Task: estimate the hybrid DFT (HSE06) result for RbCsHgTe [F-43m].
Answer: theoretical band gap 2.54 eV

Task: estimate the RS-DDH result for GeBi2Se4 [R-3m].
Answer: theoretical smallest direct gap 0.666 eV

Task: estimate the sX-LDA result for Lu2O2Se [P-3m1].
Answer: theoretical smallest direct gap 2.708 eV

Task: estimate the DFT-PBEsol result for Ba$_{6}$ZrSe$_{5}$O$_{3}$ [Fmm2, No. 42].
Answer: lowest optical phonon at the zone centre (negative if imaginary) -73.30 cm⁻¹, mean electronic relative permittivity 5.379 and long-wavelength refractive index (mean over directions) 2.319

Q: What does rSCAN give for Mg$_{2}$Hg$_{4}$Se$_{3}$S$_{3}$ [P1, No. 1] (remark: doubtful: it includes the strain energy of another functional's geometry)?
A: The formation energy is -0.67 eV/atom.

Q: What does r2SCAN+D3(BJ) give for Al$_{4}$O$_{4}$I$_{3}$Br [Cm, No. 8]?
A: The density is 4.596 g/cm³, the mean distance to the nearest neighbour is 2.154 Å, the lattice constant a is 18.80 Å, the lattice constant b is 3.679 Å, the lattice constant c is 6.627 Å and the β of the conventional cell is 94.23 °.

Task: estimate the TASK result for Pb$_{2}$SSe [I$\bar{4}$2d, No. 122] (remark: doubtful).
Answer: electron effective mass 0.53 m_e

Q: What does OFR2 give for TiNbRu2 [P4/mmm] (+2.4% shear strain between [100] and [001])?
A: The density of states within about 0.2 eV of the Fermi level is 1.016 states/eV per atom, the mean Fermi velocity is 3.178 10⁵ m/s, the energy relative to the unstrained cell is 2.390 meV/atom and the shear stress is 2.097 GPa.

Q: What does DFT (r2SCAN) give for Ba$_{4}$Pt$_{2}$ZnCuSb$_{4}$ [Imm2, No. 44] (uniaxial ε_[001] = -3%, ε$_{⊥}$ = 0)?
A: The theoretical band gap is 0.00 eV.

Q: What does DFT-PBEsol give for NaAg$_{2}$ScCl$_{6}$ [R$\bar{3}$, No. 148] ([1$\bar{1}$00] axis strained uniaxially by +1%)?
A: The lowest optical phonon at the zone centre (negative if imaginary) is 36.11 cm⁻¹, the mean electronic relative permittivity is 3.885 and the long-wavelength refractive index (mean over directions) is 1.971.

Task: estimate the DFT-PBEsol result for Ag$_{3}$TiF$_{7}$ [R3m, No. 160].
Answer: lattice constant a 7.183 Å, lattice constant c 9.621 Å, density 5.845 g/cm³, mean distance to the nearest neighbour 2.048 Å and mean distance from Ag to its 9 nearest neighbours 2.583 Å

Q: What does hybrid DFT (HSE06) give for TiV$_{4}$W [F$\bar{4}$3m, No. 216]?
A: The density of states within about 0.2 eV of the Fermi level is 1.290 states/eV per atom.